Q: What does LDA give for (Ca, Mo) co-doped monoclinic ZrO2 (P21/c) with 6.25% Ca and 6.25% Mo on the cation sites (stress-free, one quasi-random Zr28Ca2Mo2O64 cell) (remark: not checked against measurements)?
A: The minimum pseudocubic lattice parameter is 5.084 Å, the intermediate pseudocubic lattice parameter is 5.187 Å and the long-axis lattice parameter of the pseudocubic cell is 5.226 Å.

Task: estimate the r2SCAN-D4/SMD//B3LYP-D4 result for breaking of the Mo–O bond in the MoO3 model compound MoO2(OH)-OMoO2OH by the HO2⁻ ion (its O–O bond remaining unbroken) under aqueous conditions (3 further explicit waters, etchant at 1 mol/L, a path on which the metal first binds the new group) (remark: this method missed its lab check; includes the metal's uptake of water; the metal may hold too few waters; forms with a further bridge, which can be much lower, were left out).
Answer: ΔG of the reactant complex vs. separated reactants (25 °C) -102.0 kJ/mol, Gibbs free energy at 25 °C of intermediate Int1 (after the metal binds a new ligand other than water, before bond cleavage) referenced to the infinitely separated reactants -88.4 kJ/mol, relative free energy of the second transition structure (H transfer) at 25 °C, with the sum of the isolated reactants set to zero -85.0 kJ/mol, G(INT2) − G(separated reactants) at 25 °C (bond intact, new non-aqua ligand on the metal) -126.0 kJ/mol and free energy of the third transition state (Mo-O bond breaking) with respect to the isolated reactants at 25 °C -63.3 kJ/mol

Task: estimate the transition-state theory on r2SCAN+rVV10 result for the reaction Zn-O + H2O → Zn-OH + H-O of one molecule with one Zn-O bond in non-crystalline ZnSnO3 (at one 2 Å bond picked for a low transition state, with the attacked Zn bonded to 4 O, and the leaving O to 2 Zn and 1 Sn at angles of 97° and 125° to the bond) (remark: not checked against measurements; a learned potential made the glass; other bonds change too; may be several orders of magnitude too high; the search is unsure in glasses with a metal; includes the molecule's move from another atom, where it may react more easily; no tunnelling or back reaction).
Answer: log10 of the rate constant in s⁻¹ from the pre-reaction complex at 25 °C 5.2

Task: estimate the binary-encounter-Bethe (BEB) theory on G0W0 levels//ωB97X-D3(BJ) result for gaseous RhCp(NMe3) (name: (cyclopentadienyl)(trimethylamine)rhodium) (remark: not checked against measurements).
Answer: 8 eV total electron ionisation (EI) cross-section 1.17 Å², 10 eV total electron ionisation (EI) cross-section 3.16 Å², 12 eV total electron ionisation (EI) cross-section 5.24 Å², 15 eV total electron ionisation (EI) cross-section 9.03 Å², 20 eV total electron ionisation (EI) cross-section 15.9 Å² and 30 eV total electron ionisation (EI) cross-section 25.5 Å²

Task: estimate the r2SCAN result for an O atom (bonded to 2 In and 1 Ga; 2.56 Å from the defect) at interstitial H (charge +1; as a hydroxyl; nearest metals In at 2.5 Å, In at 2.6 Å, In at 2.8 Å, In at 2.9 Å and Ga at 3.1 Å) in amorphous phase of In-Ga-Zn-O with 2:3:1 cation stoichiometry (remark: such values missed their lab check; a learned potential made the glass).
Answer: C_Q(¹⁷O) 6.31 MHz and electric field gradient asymmetry parameter 0.34

Q: What does rev-vdW-DF2 give for the band of the torsion of CH3 bonded to Si (mixed with the torsion of CH3 bonded to N; one mode per cell) at the reacting site after the step SiMe3* → SiMe2* + Me* (earlier: SiMe3(NMe2) dissociates at its bond to NMe2) on clean Ru(0001) (1.0 nm² cell) (remark: not checked against measurements; the product may have lower forms)?
A: The IR intensity per cell with the field normal to the surface is 0.3 km/mol.

Task: estimate the HSE06 result for a pair made of an oxygen self-interstitial and a substitutional tungsten impurity at the hafnium site (O_i–W_Hf) in monoclinic hafnium oxide (P2_1/c, no. 14) (charge +1, spin 1/2, about C1 symmetry, nucleus: O with 3 Hf at 2.05 to 2.11 Å, 4.35 Å from the atom with the most spin) (remark: this charge is never the stable one; the sign means little, as η is near 1).
Answer: ¹⁷O NQCC 0.92 MHz and asymmetry parameter η 0.95

Task: estimate the rev-vdW-DF2 result for CH3OH on CH2CHCH2-precovered Ir(111) (2.9 CH2CHCH2/nm²) (1.03 nm² cell) (remark: this method missed its lab check on clean surfaces; it binds differently on the clean surface).
Answer: change in adsorption energy relative to the clean surface (positive = weaker binding) 0.20 eV

Task: estimate the harmonic transition-state theory on r2SCAN+rVV10//rev-vdW-DF2 result for Si2H6* → SiH3SiH2* + H* on Mo(321) precovered with 5.4 Si/nm² (1.11 nm² cell) (remark: the same calculation in rev-vdW-DF2 missed its lab check on clean surfaces' barriers).
Answer: log₁₀ of the surface reaction probability per collision from the gas phase at 300 °C 0.0

Task: estimate the r2SCAN + transition-state theory with a kT/h prefactor result for near-interface trivalent silicon (two Si back bonds, one O back bond), HfO2 on Si(001) (0.4 Å into the Si from interface 1, the upper (001) face of Si against HfO2, total charge 0, reaction: Si-H + HF → Si-F + H2) (remark: one path at one site in one model; not checked against measurements).
Answer: log10(k_forward [s⁻¹]), ZPE included, at 125 °C 5.9, log10(k_forward [s⁻¹]), ZPE included, at 400 °C 9.0, log10(k_rev/s⁻¹) with zero-point energy correction at 125 °C -8.4 and log10(k_rev/s⁻¹) with zero-point energy correction at 400 °C 0.5

Task: estimate the binary-encounter-Bethe (BEB) theory on G0W0 levels//ωB97X-D3(BJ) result for gaseous Pd(allyl)2 (name: bis(allyl)palladium) (remark: not checked against measurements).
Answer: k_iz (Maxwellian, T_e = 2 eV) 1.3e-15 m³/s, k_iz (Maxwellian, T_e = 3 eV) 7.7e-15 m³/s, k_iz (Maxwellian, T_e = 5 eV) 4.1e-14 m³/s and k_iz (Maxwellian, T_e = 10 eV) 1.8e-13 m³/s

Q: What does LAK ΔSCF on r2SCAN geometries give for an O atom (neighbours Zn at 1.95 Å (which has 4 O), Zn at 1.96 Å (4 O), Zn at 1.96 Å (4 O), Zn at 2.01 Å (4 O)) in amorphous In-Zn-O with In:Zn = 1:5 (defect-free, quenched sample 4) (remark: not checked against measurements; a learned potential made the glass)?
A: The oxygen 1s core-level binding energy minus its mean value in the film without defects is 0.20 eV.

Q: What does r2SCAN on r2SCAN+rVV10 geometries give for a C atom (in C8H13Pt; bonded to 3 H and Pt; one of 2 alike) of reacted Pt(MeCp)Me3 (split into C8H13Pt (on Ge) and CH3 (on Ge)) on clean Ge(100)-p(2×2) surface with asymmetric dimers (coverage 0.78 per nm²) (remark: other products may be lower)?
A: The ground-state Bader charge of C is -0.17 e, the C Bader charge (core-hole state, incl. hole charge) is -1.07 e, the Bader electrons gained by the adsorbate upon core-hole creation (overestimates the charge transfer) is 0.22 and the range (max − min) of C 1s shifts over like atoms in the initial-state approximation is 0.10 eV.

Task: estimate the LAK on r2SCAN geometries result for an O atom (bonded to 3 In; 2.57 Å from the defect) at interstitial H (charge -1; as H on metal; nearest metals In at 1.9 Å, In at 2.0 Å, In at 2.8 Å, In at 3.0 Å and In at 3.3 Å) in amorphous In2O3 (a-In2O3) (remark: such values missed their lab check; a learned potential made the glass; usually not the lowest form at this charge).
Answer: C_Q(¹⁷O) 3.56 MHz

Q: What does r2SCAN-D4//ωB97X-D3(BJ) give for the reaction of Zn(C2H5)(NH2) with NH3 to form Zn(NH2)2 and C2H6 in the gas phase?
A: The ΔH_rxn at 298 K is -42.3 kJ/mol.

Task: estimate the one-shot HSE06 on r2SCAN+rVV10 orbitals and geometries result for a freestanding (-111)-oriented monoclinic Hf0.5Zr0.5O2 (P21/c) thin film with a thickness of 6 cation layers (Hf and Zr in alternate planes, bare, doped with 1 Zn for Hf and 1 O vacancy per 44 Å² cell, dopants in the outermost cation layer) (remark: not checked against measurements).
Answer: solution energy, taking up wurtzite ZnO and giving off monoclinic HfO2 0.308 eV per Zn